| Crystal | Space group | Functional | Largest local moment [Bohr magnetons] | Js [T] | Energy of the lowest non-ferromagnetic order relative to the ferromagnetic state [meV per magnetic atom] |
|---|---|---|---|---|---|
| Nb3Ba5O13 | #176 | PBEsol | 0.89 | 0.00 | -4 |